Simulation summary

LuMgZn3 (space group I-4m2) by GGA-PBE -> density 6.90 g/cc, E_hull (compound itself excluded from the hull) 65 meV atom⁻¹, cohesive energy per atom 2.01 eV per atom, N(EF) 0.48 per eV per atom
PtSnS (space group Pca2₁) by HSE -> net magnetic moment μ 0.0 μB/atom
LiMgPdIn (space group F4̄3m) by r²SCAN -> mean atomic volume 17 Å³ per atom
Ca₂ScNbO₆ (space group R3) by r²SCAN -> dh 11.7 pC/N, minimum principal piezoelectric strain coefficient for a field along the polar axis -3.2 pC/N, largest shear piezoelectric strain constant 19.1 pC/N, maximum thickness-shear electromechanical coupling coefficient k² 10.2 %
Hf2AsTe4Br (space group Pm) by rev-vdW-DF2 -> enthalpy of formation -0.6 eV per atom
Hf₅Si₃ (space group P6₃/mcm) by r²SCAN -> enthalpy of formation -0.8 eV per atom; vs observed: formation enthalpy -559 kJ/mol (298 K)
SrSnN₂ (space group R3̄m) by HSE06, on the structure from r2SCAN+rVV10, of the electrons alone, at long wavelengths -> optical birefringence from the HSE06 hybrid functional 0.210, index of refraction calculated with HSE06 2.594
Y₂CI (space group P6₃/mmc) by GGA-PBEsol -> 300 K nanowire resistivity for a square cross section 8 nm on a side 47.6 μΩ-cm
Cu₂SiS₃ (space group Imm2), temperature: 600, doping: 20 by scattering in proportion to the density of states in r2SCAN with spin-orbit coupling -> S (n-type, 10²⁰ cm⁻³, 600 K, τ ∝ 1/DOS) -158 μV/K, S (p = 10²⁰ cm⁻³, T = 600 K, τ⁻¹ ∝ DOS) 230 μV/K
NaSrP (space group P4/nmm) by r2SCAN+rVV10 -> mean atomic volume 25 Å³ per atom
LaInO₃ (space group R3c) by HSE -> calculated band-gap energy 4.4 eV
Dy₂Si₂As (space group P6₃/mmc) by PET-OMat, quasi-harmonic to first order (on a structure that the potential relaxed and DFT didn't) -> orientationally averaged coefficient of linear thermal expansion α at 300 K from a machine-learned interatomic potential 13.4 ppm/°C, mean αL (ML potential, 300–1000 K) 14.1 ppm/°C, Grüneisen γ (300 K, ML potential) 1.82, a-axis CTE at 300 K (MLIP) 14.0 ppm/°C, linear thermal expansion coefficient along the b axis at 300 K from a machine-learned potential 14.0 ppm/°C, thermal expansion coefficient along the c axis at 300 K from a machine-learned potential 12.3 ppm/°C
KNi₂As (space group P6₃/mmc) by r²SCAN -> mean atomic volume 20 Å³ per atom
cherepanovite (RhAs) by r²SCAN -> enthalpy of formation -0.5 eV per atom
HfPtZn (space group Cmcm) by r²SCAN -> mean atomic volume 17 Å³ per atom
Na11Te4F3 (space group Imm2) by r²SCAN -> enthalpy of formation -1.6 eV per atom
PaPdBi (space group F-43m) by r2SCAN+rVV10 -> density 12.05 g/cc, E_hull (compound itself excluded from the hull) 110 meV atom⁻¹, cohesive energy per atom 5.03 eV per atom, N(EF) 0.60 per eV per atom
Cs₂CeF₆ (space group Fm3̄m) by GGA-PBEsol -> density 4.18 g/cc
Cd2V2O7 (space group C2/m) by r²SCAN (remark: without LO-TO splitting) -> highest phonon wavenumber at q = 0 (without LO–TO splitting) 930 cm-1
MgMo2Si4 (space group I4/mmm) by r²SCAN -> density 5.40 g/cc, cohesive energy per atom 4.75 eV per atom, N(EF) 0.164 per eV per atom
SrCaIBr3 (space group Pc) by r2SCAN, of the electrons alone, at long wavelengths -> optical anisotropy Δn 0.015, refractive index 1.853
BaCuCl (space group P4/nmm) by r²SCAN -> enthalpy of formation -1.1 eV per atom
BaSrNF (space group R3m) by r²SCAN -> net magnetic moment μ 0.0 μB/atom
defect chalcopyrite ZnGa2Se4 (space group I-4) by Pollmann-Büttner model on r2SCAN, with the ions' screening -> phonon-screened direct-exciton binding energy Eb 0.0201 eV, phonon-screened direct exciton radius 35.7 Å
LiTi₃N₄ (space group C2/m) by PBEsol, fully quasi-harmonic -> mean linear thermal expansion coefficient at 300 K (full QHA, PBEsol) 9.5 ppm/°C
LiBeH2(BH4) (space group C2) by r²SCAN -> net magnetic moment μ 0.0 μB/atom
Li₃Mg₂TaO₆ (space group C2/c), treated as non-magnetic by r²SCAN -> mean atomic volume 9 Å³ per atom
CrTeI (space group I4₁md) by r2SCAN+rVV10 -> density 5.78 g/cc, E_hull (compound itself excluded from the hull) 1 meV atom⁻¹, cohesive energy per atom 3.11 eV per atom
La₂ZnSb₄ (space group P4̄m2) by r2SCAN+rVV10 -> maximum plasma frequency over all directions 5.28 eV, plasma frequency spread Δωp (max − min) 3.51 eV
half-Heusler HfCoSb (space group F-43m) by r²SCAN -> mean atomic volume 18 Å³ per atom
NbW₃Te₆Se₂ (space group Pmm2) by r2SCAN+rVV10 -> mean atomic volume 25 Å³ per atom
Sc₂N (space group R3̄m) by r²SCAN -> E_hull (compound itself excluded from the hull) 49 meV atom⁻¹, N(EF) 0.74 per eV per atom